DFT results

## methylated amorphous SiO2 with 2.8 Si-CH3/nm² and 1.4 OH/nm² (model of SiOCH), RuO4 adsorbed on a full inhibitor layer of pivalic acid (bound by tBuCOOH + OH* → C5H9O2* + H2O; 0.7 per nm²), 1.45 nm² periodic slab, gas held at 10 Pa
transition-state theory on rev-vdW-DF2//r2SCAN+rVV10 results
remark: not checked against measurements; one patch of a glass that a learned potential made; the slab may have a lower form; with estimated vibrations
log10 of the equilibrium fractional coverage by the intact molecule, ignoring reactions (250 °C): -7.8

## pristine (100) surface of TiN, MoO2Cl2 adsorbed on a full inhibitor layer of hexamethyldisilazane (bound by SiMe3(NHSiMe3) → Si2C6H18N* + ½ H2; 1.7 per nm²), less one molecule per cell,, 1.78 nm² periodic slab, gas held at 10 Pa
transition-state theory on r2SCAN+rVV10 results
remark: not checked against measurements; its electronic state is in doubt; with estimated vibrations
log10 of the equilibrium fractional coverage by the intact molecule, ignoring reactions (400 °C): 0.0

## a-Al2O3 with a surface OH coverage of 7.2 per nm², tetrakis(dimethylamido)titanium adsorbed, 1.11 nm² periodic slab, gas held at 10 Pa
transition-state theory on HSE06-D3(BJ)//r2SCAN+rVV10 results
remark: not checked against measurements; one patch of a glass that a learned potential made; the slab has a lower form
log10 of the equilibrium fractional coverage by the intact molecule, ignoring reactions (250 °C): -4.7

## pristine Ru(0001), tricarbonyl(trimethylenemethane)ruthenium adsorbed on a full inhibitor layer of HCOOH (bound by HCOOH → CHO2* + ½ H2; 7.6 per nm²), less one molecule per cell,, 1.57 nm² periodic slab, gas held at 10 Pa
transition-state theory on rev-vdW-DF2//r2SCAN+rVV10 results
remark: not checked against measurements; the inhibitors move aside, over an unknown barrier; with estimated vibrations
log10 of the equilibrium fractional coverage by the intact molecule, ignoring reactions (250 °C): -8.6

## pristine Mo(110), MoO2Cl2 adsorbed on a full inhibitor layer of chlorotrimethylsilane (bound by SiMe3Cl → SiC3H9* + Cl*; 2.0 per nm²), less one molecule per cell,, 1.54 nm² periodic slab, gas held at 10 Pa
transition-state theory on rev-vdW-DF2//r2SCAN+rVV10 results
remark: not checked against measurements; with estimated vibrations
log10 of the equilibrium fractional coverage by the intact molecule, ignoring reactions (400 °C): 0.0

## amorphous Si3N4 with 4.3 NH2 and 4.3 NH per nm², tricarbonyl(trimethylenemethane)ruthenium adsorbed on a full inhibitor layer of butylamine (bound by BuNH2 → C4H11N*; 1.7 per nm²), 1.16 nm² cell, gas at 10 Pa
transition-state theory on optB88-vdW//r2SCAN+rVV10 results
remark: not checked against measurements; one patch of a glass that a learned potential made; the reference layer relaxed to a lower form; the slab has a lower form; with estimated vibrations
log10 of the equilibrium fractional coverage by the intact molecule, ignoring reactions (250 °C): -5.0

## a-TiO2 with a surface OH coverage of 4.1 per nm², tetrakis(dimethylamido)hafnium adsorbed on a full inhibitor layer of (dimethylamino)trimethylsilane (bound by SiMe3(NMe2) + H* → SiC3H9* + C2H7N; 3.4 per nm²), less one molecule per cell,, 1.46 nm² periodic slab, gas held at 10 Pa
transition-state theory on optB88-vdW//r2SCAN+rVV10 results
remark: not checked against measurements; one patch of a glass that a learned potential made; with estimated vibrations
log10 of the equilibrium fractional coverage by the intact molecule, ignoring reactions (250 °C): -4.9

## pristine Cu(111), tetrakis(tert-butoxo)hafnium adsorbed on a full inhibitor layer of butanethiol (bound by BuSH → C4H9S* + ½ H2; 6.1 per nm²), less one molecule per cell,, 1.48 nm² periodic slab, gas held at 10 Pa
transition-state theory on rev-vdW-DF2//r2SCAN+rVV10 results
remark: not checked against measurements; with estimated vibrations
log10 of the equilibrium fractional coverage by the intact molecule, ignoring reactions (250 °C): -10.8

## amorphous MoO3 with 4.1 OH per nm² (a model of molybdenum's native oxide), HfCl4 adsorbed on a full inhibitor layer of acetic acid (bound by AcOH + OH* → C2H3O2* + H2O; 4.1 per nm²), less one molecule per cell,, 1.46 nm² cell, gas at 10 Pa
transition-state theory on HSE06-D3(BJ)//r2SCAN+rVV10 results
remark: not checked against measurements; a better pose may have been missed; a structure isn't fully relaxed; one patch of a glass that a learned potential made; the reference layer relaxed to a lower form; with estimated vibrations
log10 of the equilibrium fractional coverage by the intact molecule, ignoring reactions (250 °C): -2.3

## pristine C54-TiSi2(001), tricarbonyl(trimethylenemethane)ruthenium adsorbed on a full inhibitor layer of butanethiol (bound by BuSH → C4H9S* + H*; 5.1 per nm²), 1.57 nm² periodic slab, gas held at 10 Pa
transition-state theory on r2SCAN+rVV10 results
remark: not checked against measurements; the slab has a lower form; with estimated vibrations
log10 of the equilibrium fractional coverage by the intact molecule, ignoring reactions (250 °C): -10.4

## pristine W(110), (cyclopentadienyl)tris(dimethylamido)hafnium adsorbed on a full inhibitor layer of N,N-dimethylaniline (bound by PhNMe2 → C8H10N* + ½ H2; 2.0 per nm²), less one molecule per cell,, 1.48 nm² periodic slab, gas held at 10 Pa
transition-state theory on r2SCAN+rVV10 results
remark: not checked against measurements; with estimated vibrations
log10 of the equilibrium fractional coverage by the intact molecule, ignoring reactions (250 °C): 0.0

## pristine Co(0001), MoO2Cl2 adsorbed on a full inhibitor layer of butanethiol (bound by BuSH → C4H9S* + ½ H2; 6.1 per nm²), less one molecule per cell,, 1.47 nm² periodic slab, gas held at 10 Pa
transition-state theory on optB88-vdW//r2SCAN+rVV10 results
remark: not checked against measurements; with estimated vibrations
log10 of the equilibrium fractional coverage by the intact molecule, ignoring reactions (400 °C): -0.4